According to harmonic transition-state theory on r²SCAN+rVV10//rev-vdW-DF2, the reaction CH3CHCH2* → CH2CHCH2* + H* on Ir(211) precovered with 3.7 O per nm² (1.09 nm² cell) (remark: the same calculation in rev-vdW-DF2 missed its lab check on clean surfaces' barriers; the barrier may be too high, as the path starts above the reactants' lowest state) has a log10 of the forward rate constant in s⁻¹ (200 °C) of 8.4, a log10 of the forward rate constant in s⁻¹ (300 °C) of 9.1, a log10 of the forward rate constant in s⁻¹ (400 °C) of 9.5 and a log10 of the backward rate constant in s⁻¹ (300 °C, per site at unit coverages) of 5.3.
According to harmonic transition-state theory on r²SCAN+rVV10//rev-vdW-DF2, hydrogenation of the surface acac ligand to Hacac* by HCOOH*, leaving HCOO*, on Mo(321) (Hacac: acetylacetone (enol), acac: acetylacetonate) (remark: the same calculation in rev-vdW-DF2 missed its lab check on barriers; the barrier may be too low, as DFT didn't follow the whole path) has a log10 of the forward rate constant in s⁻¹ (200 °C, per site at unit coverages) of 2.0, a log10 of the forward rate constant in s⁻¹ (300 °C, per site at unit coverages) of 3.6, a log10 of the forward rate constant in s⁻¹ (400 °C, per site at unit coverages) of 4.8 and a log10 of the backward rate constant in s⁻¹ (300 °C, per site at unit coverages) of 2.2.
At the harmonic transition-state theory on rev-vdW-DF2 level, *CH2CHCHCHO → *CH2CHCHCO + *H over Rh(211) (remark: this method missed its lab check on barriers) shows a log10 of the forward rate constant in s⁻¹ (200 °C) of 5.6, a log10 of the forward rate constant in s⁻¹ (300 °C) of 6.8, a log10 of the forward rate constant in s⁻¹ (400 °C) of 7.7 and a log10 of the backward rate constant in s⁻¹ (300 °C, per site at unit coverages) of 7.0.
At the harmonic transition-state theory on r²SCAN+rVV10//rev-vdW-DF2 level, cleavage of hydrogen from surface-bound CH2NH, with CH2N and H both staying adsorbed, on Al3Ta(110) terminated by aluminum (remark: the same calculation in rev-vdW-DF2 missed its lab check on barriers) shows a log10 of the forward rate constant in s⁻¹ (200 °C) of 0.6, a log10 of the forward rate constant in s⁻¹ (300 °C) of 2.8, a log10 of the forward rate constant in s⁻¹ (400 °C) of 4.4, a log10 of the backward rate constant in s⁻¹ (300 °C, per site at unit coverages) of 3.2 and a log10 of the reaction probability per collision from the gas (300 °C) of -1.0.
According to harmonic transition-state theory on optB88-vdW//rev-vdW-DF2, the reaction Ru(Me-amd)* → Ru(CH3NC(CH3)NCH2)* + H* on Ru(10-15) (Me-amd: N,N'-dimethylacetamidinate) (remark: the same calculation in rev-vdW-DF2 missed its lab check on barriers) has a log10 of the forward rate constant in s⁻¹ (200 °C) of 7.2, a log10 of the forward rate constant in s⁻¹ (300 °C) of 8.2, a log10 of the forward rate constant in s⁻¹ (400 °C) of 8.9 and a log10 of the backward rate constant in s⁻¹ (300 °C, per site at unit coverages) of 4.9.
At the harmonic transition-state theory on RPBE//rev-vdW-DF2 level, the surface reaction NiCl* + H* = Ni* + HCl* on the (111) facet of Ni (remark: probably too high; only an estimate, as no saddle converged) shows a log10 of the forward rate constant in s⁻¹ (200 °C, per site at unit coverages) of -1.5, a log10 of the forward rate constant in s⁻¹ (300 °C, per site at unit coverages) of 1.5 and a log10 of the forward rate constant in s⁻¹ (400 °C, per site at unit coverages) of 3.7.
At the harmonic transition-state theory on r²SCAN+rVV10//rev-vdW-DF2 level, the reaction SiH2OC(CH3)(CHC(CH3)(O))* → SiHOC(CH3)(CHC(CH3)(O))* + H* on Co/Si-terminated CoSi(100) (remark: the same calculation in rev-vdW-DF2 missed its lab check on barriers; the slab's lower magnetic state isn't used) shows a log10 of the forward rate constant in s⁻¹ (200 °C) of 8.9, a log10 of the forward rate constant in s⁻¹ (300 °C) of 9.8 and a log10 of the forward rate constant in s⁻¹ (400 °C) of 10.4.
According to harmonic transition-state theory on r²SCAN+rVV10//rev-vdW-DF2, CH2NH2* dissociation to CH2* + NH2* on Si-terminated TiSi2 (C54) (111) (remark: the same calculation in rev-vdW-DF2 missed its lab check on barriers) has a log10 of the forward rate constant in s⁻¹ (200 °C) of 0.8, a log10 of the forward rate constant in s⁻¹ (300 °C) of 3.0, a log10 of the forward rate constant in s⁻¹ (400 °C) of 4.6 and a log10 of the backward rate constant in s⁻¹ (300 °C, per site at unit coverages) of -3.3.
According to harmonic transition-state theory on r²SCAN+rVV10//rev-vdW-DF2, AlH(CH3)2Cl* + ScCl2* -> Al(CH3)2Cl* + ScHCl2* on Al/Sc-terminated Al3Sc (111) (remark: the same calculation in rev-vdW-DF2 missed its lab check on barriers; the barrier may be too low, as DFT didn't follow the whole path; a lower minimum lies just before the saddle) has a log10 of the forward rate constant in s⁻¹ (200 °C, per site at unit coverages) of 13.0, a log10 of the forward rate constant in s⁻¹ (300 °C, per site at unit coverages) of 13.1 and a log10 of the forward rate constant in s⁻¹ (400 °C, per site at unit coverages) of 13.1.
According to harmonic transition-state theory on optB88-vdW//rev-vdW-DF2, the bond-breaking step that turns adsorbed Al(CH2CHCH2)Cl2 into adsorbed Al(CH2CHCH2)Cl plus chlorine adatom on Al/Ni-terminated NiAl(110) (remark: the same calculation in rev-vdW-DF2 missed its lab check on barriers) has a log10 of the forward rate constant in s⁻¹ (200 °C) of 9.4, a log10 of the forward rate constant in s⁻¹ (300 °C) of 10.0, a log10 of the forward rate constant in s⁻¹ (400 °C) of 10.5, a log10 of the backward rate constant in s⁻¹ (300 °C, per site at unit coverages) of 12.9 and a log10 of the reaction probability per collision from the gas (300 °C) of 0.0.
At the harmonic transition-state theory on r²SCAN+rVV10//rev-vdW-DF2 level, the elementary step Mo(NH3)Cl2* → MoCl2* + NH3* on the Mo/N termination of β-Mo2N(001) (remark: the same calculation in rev-vdW-DF2 missed its lab check on barriers) shows a log10 of the forward rate constant in s⁻¹ (200 °C) of 4.0, a log10 of the forward rate constant in s⁻¹ (300 °C) of 5.7 and a log10 of the forward rate constant in s⁻¹ (400 °C) of 6.9.
At the harmonic transition-state theory on rev-vdW-DF2 level, CH2NH2(ads) → CH2(ads) + NH2(ads) on NiSi2(111) with Si termination (remark: this method missed its lab check on barriers) shows a log10 of the forward rate constant in s⁻¹ (200 °C) of 3.1, a log10 of the forward rate constant in s⁻¹ (300 °C) of 4.8, a log10 of the forward rate constant in s⁻¹ (400 °C) of 6.0 and a log10 of the backward rate constant in s⁻¹ (300 °C, per site at unit coverages) of 1.4.
According to harmonic transition-state theory on optB88-vdW//rev-vdW-DF2, cleavage of iodine from surface-bound SiBrI2, with SiBrI and I both staying adsorbed, on TaSi2(10-12) terminated by silicon (remark: the same calculation in rev-vdW-DF2 missed its lab check on barriers) has a log10 of the forward rate constant in s⁻¹ (200 °C) of 11.7, a log10 of the forward rate constant in s⁻¹ (300 °C) of 11.8 and a log10 of the forward rate constant in s⁻¹ (400 °C) of 11.9.
According to harmonic transition-state theory on r²SCAN+rVV10//rev-vdW-DF2, *CH3CH2CH2C → *CH3CH2CHC + *H over W(110) (remark: the same calculation in rev-vdW-DF2 missed its lab check on barriers) has a log10 of the forward rate constant in s⁻¹ (200 °C) of 9.4, a log10 of the forward rate constant in s⁻¹ (300 °C) of 10.0, a log10 of the forward rate constant in s⁻¹ (400 °C) of 10.4 and a log10 of the backward rate constant in s⁻¹ (300 °C, per site at unit coverages) of 6.5.
At the harmonic transition-state theory on r²SCAN+rVV10//rev-vdW-DF2 level, the decomposition CH2CHCH* → CHCHCH* + H* over Ni-terminated δ-Ni2Si(100), indexed with b < a < c (remark: the same calculation in rev-vdW-DF2 missed its lab check on barriers) shows a log10 of the forward rate constant in s⁻¹ (200 °C) of 8.3, a log10 of the forward rate constant in s⁻¹ (300 °C) of 9.1, a log10 of the forward rate constant in s⁻¹ (400 °C) of 9.7 and a log10 of the backward rate constant in s⁻¹ (300 °C, per site at unit coverages) of 7.9.
At the harmonic transition-state theory on RPBE//rev-vdW-DF2 level, the reaction Ir(CH3C(O)CHC(CH2)O)(acac)* → Ir(acac)* + CH3C(O)CHC(CH2)O* on Al/Ir-terminated IrAl(110) (acac: acetylacetonate) (remark: the barrier may be far too high, as the path may not begin at the reactant's lowest pose; DFT didn't follow the whole path) shows a log10 of the forward rate constant in s⁻¹ (200 °C) of -4.6, a log10 of the forward rate constant in s⁻¹ (300 °C) of -1.5, a log10 of the forward rate constant in s⁻¹ (400 °C) of 0.7 and a log10 of the backward rate constant in s⁻¹ (300 °C, per site at unit coverages) of 0.6.